DFT results

Crystal, Symmetry, Case, Theory, Minimum Pb–O interatomic distance in charge state +1 [Å], "Pb displacement from the ideal lattice site, charge state +1 [Å]"
magnesium aluminate spinel, Fd-3m, point defect Pb(Al), r2SCAN, 2.11, 0.00